Calculations on Y4HfAu5 (space group P4/mmm) with MACE-MPA-0 (machine-learned potential) yield an elastic constant C44 of 34.75 GPa, a Poisson's ratio (Hill average) of 0.334, a longitudinal speed of sound in a polycrystal of 3.470 km/s, a transverse speed of sound in a polycrystal of 1.732 km/s and an elastic Debye temperature of 204.1 K.

Calculations on BaAg2MnSe4 (space group I222) with MS1 yield a magnetic moment of 0.41 μB/atom.

Calculations on PbSi$_{7}$C$_{3}$Ge$_{5}$ (space group R3m) (under 12 GPa pressure) with DFT-r2SCAN yield a change in volume of -9.868 %.

Calculations on AgNa$_{5}$As$_{2}$ (space group R$\bar{3}$m) with DFT-PBEsol yield a volume of 23.4 Å³/atom.